DFT results

1. α-cristobalite SiO2(101) with 4.9 single silanols per nm², surface O atom (bonded to H and Si, and to Hf of the adsorbate; level with the adsorbate-free surface's top heavy atom) beside the adsorbed product of the step O-Hf(NEt2)3* + H2O → O-Hf(NEt2)2(OH)* + HNEt2 (earlier: Hf(NEt2)4 binds at O-H and loses NEt2 as HNEt2), coverage 0.61 per nm²: r2SCAN+rVV10 (remark: the product may have lower forms) bond length O-H 0.97 Å, bond length O-Si 1.65 Å, bond length O-Hf (to the adsorbate) 2.54 Å
2. low-density a-InGaZnO4 (ρ = 5.24 g/cm³), Ga atom (neighbours O at 1.84, 1.84 and 1.88 Å; nearest metal Zn at 3.04 Å; 1.84 Å from the defect) with the most spin in its sphere at an O vacancy holding one H (charge 0; as H on metal; the missing O was bonded to 1 Ga and 2 Zn; nearest metals Ga at 1.8 Å, Zn at 1.9 Å, Zn at 2.1 Å, Zn at 2.8 Å and Zn at 3.8 Å): HSE06 on r2SCAN geometries (remark: a learned potential made the glass; it may ionize in a larger cell; this form is never the stable one in HSE06) net s spin on the atom (in its PAW sphere) 0.073 electrons, net p spin on the atom (in its PAW sphere) 0.073 electrons, net d spin on the atom (in its PAW sphere) 0.009 electrons
3. gas-phase dissociative electron attachment e⁻ + ZnEt(nPr) → Zn(nPr) + C2H5⁻: CCSD(T)//ωB97X-D3(BJ) (remark: not checked against measurements) thermochemical threshold energy at 0 K 3.14 eV
4. antipolar orthorhombic ZrO2 (space group Pbca) in which yttrium and scandium substitute for 3.12% and 3.12% of the cations, respectively, and 1.56% of the oxygen sites are left empty to compensate, cell and ions relaxed to zero stress, single Zr30YScO63 SQS cell: r2SCAN+rVV10 (remark: not checked against measurements) shortest edge of the pseudocubic cell 5.043 Å, middle edge of the pseudocubic cell 5.104 Å, longest edge of the pseudocubic cell 5.262 Å
5. CH3C(CH)CHC(CH)CH3* dissociation to CH3C(C)CHC(CH)CH3* + H* at the (10-15) surface of ruthenium: harmonic transition-state theory on RPBE//rev-vdW-DF2 log10 of the forward rate constant in s⁻¹ (200 °C) 10.8, log10 of the forward rate constant in s⁻¹ (300 °C) 11.3, log10 of the forward rate constant in s⁻¹ (400 °C) 11.6, log10 of the backward rate constant in s⁻¹ (300 °C, per site at unit coverages) 7.0
6. Ir (Fm-3m), one phosphorus atom captured by a single vacancy: r2SCAN+rVV10 on rescaled r2SCAN geometries (remark: not checked against measurements; the small cell strains the interstitial, raising its energy) log10 of the vacancies per host atom needed to trap half of the P (100 °C) -55.5, log10 of the vacancies per host atom needed to trap half of the P (400 °C) -31.8, log10 of the vacancies per host atom needed to trap half of the P (800 °C) -20.8
7. Si(001)-2×1 with H background coverage around the reaction site and one Sn surface atom at the nearest like site not bonded to that site, reaction SiH2Cl2(g) → SiH2Cl* + Cl* (dissociative adsorption) at the two atoms of one dimer (bare Si and bare Si), 2.36 nm² surface cell: rev-vdW-DF2//r2SCAN+rVV10 (remark: r2SCAN+rVV10 missed its lab check on barriers) activation barrier (from the adsorbed state) 0.08 eV, transition-state energy (relative to the separated reactants) -0.32 eV, reverse barrier 1.92 eV, overall barrier (largest rise from any state to a later one) 0.08 eV
8. amorphous Al2O3 with 7.2 OH per nm², reaction O-H* + MoO2Cl2 → O-MoO2Cl* + HCl at a full inhibitor layer of acetic acid (bound by AcOH + OH* → C2H3O2* + H2O; 5.4 per nm²), less one molecule per cell,, 1.11 nm² cell, gas at 10 Pa: transition-state theory on optB88-vdW//r2SCAN+rVV10 (remark: not checked against measurements; one patch of a glass that a learned potential made; the reference layer relaxed to a lower form; the slab has a lower form; with estimated vibrations) log10 of the net rate per site in s⁻¹, ignoring competing reactions (250 °C) -2.3, log10 of the net rate per site in s⁻¹, ignoring competing reactions (400 °C) -2.0, log10 of the net rate per site in s⁻¹, ignoring competing reactions (550 °C) -1.7
9. Si-alloyed Rh(111), with a top-layer Si fraction of 0.25: r2SCAN+rVV10 (remark: the slab's magnetism may be an artefact; the added element's arrangement is assumed) work function 5.07 eV
10. ferroelectric Pca2_1 Hf0.5Zr0.5O2(001) film sandwiched between Mo(110) electrodes under short-circuit conditions, 8 cation planes thick, ordered alloy, bcc Mo strained to fit the film, abrupt single-domain model, polarization counted from cubic fluorite, with 1/2 O added for each outermost cation at its top interface, polarized toward the top interface, planes counted from the interface that the polarization points away from: r2SCAN+rVV10 (remark: not checked against measurements) density of states at the Fermi level in cation plane 7 0.0062 per eV per cation, density of states at the Fermi level in cation plane 8 0.11 per eV per cation
11. single Cu adatom on Cr-substituted Mo(110) (Cr in 1/4 of the top layer): RPBE (remark: the same calculation in r2SCAN+rVV10 missed its lab check on metal adatoms; the added element's arrangement is assumed) adsorption energy from the free atom (negative if bound) -3.014 eV
12. c-BN, C_N, charge 0, spin 1/2, about C3v symmetry, nucleus: C with 4 B at 1.56 to 1.74 Å, part of the defect and with the most spin: DD-PBE0 on HSE06 geometries isotropic ¹³C hyperfine coupling a 12.1 MHz, axial ¹³C hyperfine coupling b (A∥ = a + 2b) 43.1 MHz, net spin on the atom (in its Voronoi cell) 0.373 electrons